We ran HISS on SnInAu5Co in Pm (remark: doubtful: it includes the strain energy of another functional's geometry) and found that its mixing energy relative to CoAu5In2 and CoAu5Sn2 in the Pm structure is -26.80 meV atom⁻¹.